Computed values

formula	space group	case	method	remark	result
wurtzite AlN with Mg on 8.33% of the cation sites and Hf on 8.33% of the cation sites	-	(0001) film at +1% biaxial strain, one quasi-random Al40Mg4Hf4N48 cell	DFT-LDA	not checked against measurements	a-axis lattice constant 3.186 Å; c lattice parameter 4.918 Å
gas-phase dissociative electron attachment e⁻ + Se(tBu)Cl → SeCl + tBu⁻	-	-	PBE0-D3(BJ)//ωB97X-D3(BJ)	not checked against measurements	thermodynamic threshold energy at 0 K 2.66 eV
gas-phase ion-pair formation e⁻ + BH(OiPr) → BH⁻ + OiPr⁺ (rearranged) + e⁻	-	-	CCSD(T)//ωB97X-D3(BJ)	not checked against measurements	thermodynamic threshold energy at 0 K 10.64 eV
Pt(111) with 0.9×10¹⁴ Br/cm² on its terrace	-	etch step *PtBr + *Br → PtBr2(g) (the Pt is an adatom, and takes Br from the terrace), 1.07 nm² supercell	r2SCAN+rVV10	its electronic state is in doubt	ΔZPE‡ -0.01 eV
2H-MoS2	-	tin on the molybdenum site	r2SCAN+rVV10 with HSE06 band edges	-	no-phonon line energy for hole trapping by the defect in charge state -2 0.96 eV; lattice relaxation energy for hole capture by the -2 charge state 0.03 eV; emission FWHM at 300 K for hole capture in charge state -2 0.10 eV
non-crystalline In–Ga–Zn oxide with [In]:[Ga]:[Zn] = 2:1:1	-	O atom (bonded to 3 In and 1 Ga; 2.87 Å from the defect) at an O vacancy holding one H (charge +1; as H on metal; the missing O was bonded to 1 In, 1 Ga and 1 Zn; nearest metals Ga at 1.8 Å, In at 2.3 Å, Zn at 2.6 Å, Ga at 3.3 Å and Zn at 3.5 Å)	r2SCAN meta-GGA	such values missed their lab check; a learned potential made the glass	NQCC C_Q for ¹⁷O 1.90 MHz; η (EFG) 0.58
B-Ta2O5	-	interstitial silicon atom	HSE06 hybrid DFT	this charge state isn't settled	minimum Si–O interatomic distance in charge state +4 1.75 Å; minimum Si–O interatomic distance in charge state +3 1.74 Å
3C-SiC	F-43m	O on C's site next to a vacancy of C, 3C polytype, charge +1, spin 1/2, about Cs symmetry, nucleus: Si with 4 C at 1.88 to 1.91 Å, 3.06 Å from the atom with the most spin, mean of 2 alike	DD-PBE0 on HSE06 geometries	-	N↑ − N↓ in the atom's Voronoi cell 0.008 electrons
MoO2Cl2 adsorbed on fluorinated rutile TiO2(110), with 5.2 terminal F and 5.2 bridging F per nm²	-	coverage 0.87 per nm², intact	r2SCAN+rVV10	the surface is metastable, as it has a lower form	Bader net charge on the adsorbed molecule or its fragments 0.19 e; ΔE_vac on adsorption -0.23 eV
(100)-oriented orthorhombic Hf0.5Zr0.5O2 on amorphous SiO2	-	O atom (bonded to 2 Hf at 2.13 to 2.20 Å and 2 Zr at 2.13 to 2.27 Å; 5.3 Å into the orthorhombic Hf0.5Zr0.5O2 from the interface) in a stack	HSE06 hybrid DFT	one small model of the interface; the alloy is an ordered stand-in	ground-state intrinsic atomic orbital (IAO) charge on the oxygen atom -0.79 e
periodic stack of TiO2 and ZrO2 (110) layers sharing one rutile lattice	-	P-1 phase, 2/1 cation-layer periodicity, no external stress, ideal rutile frame with a ≤ b	r2SCAN+rVV10	this method missed its lab check; the rutile cell can't hold a distortion that may lower it; undoped rutile TiO2 comes out much too soft	soft-mode frequency along the a axis 152 cm-1; ω_soft (E ∥ b) 152 cm-1; soft-mode frequency along the c axis 89 cm-1; proportion of the ionic dielectric response along a arising from the soft phonon 0.36; fraction of the b-axis ionic permittivity due to the soft mode 0.47; c-axis soft-mode contribution normalized to the c-axis ionic dielectric constant 0.16
the 180° domain wall on (010) in polar orthorhombic (Pca21) HfO2	-	with the tetragonal pattern reversed and the polar layers shifted by half a cell, at -1% biaxial strain across the polar axis	r2SCAN+rVV10	not checked against measurements; the cell's two walls differ; a lower form on the path isn't counted	domain-wall energy 357.9 mJ/m²; areal energy barrier for the whole domain wall to move by one step, oxygen not leaving its cation tetrahedron 550.2 mJ/m²; field that eliminates the Peierls barrier for rigid wall motion at 0 K, with oxygen retained in its cation tetrahedron 42 MV/cm
interstitial O in amorphous InGaZnO4 of low density (5.24 g/cm³)	-	at a site where it rests at charge 0 as a peroxide ion, with O bonded to Ga at 1.86 Å, In at 2.18 Å, and O bonded to Zn at 2.02 Å, In at 2.18 Å	r2SCAN meta-GGA	a learned potential made the glass; not checked against measurements, and a related check on crystals missed; the RPA puts such levels lower in energy; one site in one model	(2-/0) transition level below the conduction band 0.73 eV
polar orthorhombic Hf0.5Zr0.5O2(111) thin film (space group Pca2_1) with platinum (111) top and bottom electrodes shorted together	-	idealized single-domain stack with sharp interfaces, ordered alloy film of 6 cation planes, its in-plane lattice imposed on cubic close-packed Pt, polarization taken as the change from cubic fluorite	PBEsol with a finer k-mesh on r2SCAN+rVV10 geometries	the same calculation in r2SCAN+rVV10 missed its lab check; an electrode reconstructed; includes any change in the interface's bonding	change in electron Schottky barrier height on polarization reversal (P away from minus toward the electrode) -0.02 eV
α-cristobalite SiO2(101) surface with 4.9 single silanol groups per nm²	-	band of the scissor of SiH2 bonded to I and O (one mode per cell) at the reacting site after the step O-H* + SiH2I2 → O-SiH2I* + HI, 1.6 nm² surface cell	DFT (PBEsol)	not checked against measurements; the product may have lower forms; rough, from few k-points	sum of the two in-plane components of the infrared intensity per cell 74 km/mol
free pair of neutral tin and lutetium atoms	-	lowest-energy spin-unrestricted solution found	scalar-relativistic r2SCAN	-	⟨S^2⟩ at 1.5 Å separation 0.76; ⟨S^2⟩ at 1.6 Å separation 0.76; ⟨S^2⟩ at 1.8 Å separation 0.77; ⟨S^2⟩ at 2 Å separation 0.78; ⟨S^2⟩ at 2.2 Å separation 0.82; ⟨S^2⟩ at 2.4 Å separation 0.83